near-interface Ge dangling bond with three Ge back-bonds at GeO2/Ge(001), 1.5 Å into the Ge from interface 2, total charge +1, reaction: Ge-H + H in a bond of the channel → bare Ge + H2 | HISS (remark: one path at one site in one model; an end point may not be fully relaxed; more than one step, with one saddle converged; not checked against measurements) | energy of the transition state relative to the neutral dangling bond alone, H2 in the gas and a hole at the valence edge of Ge: 1.00 eV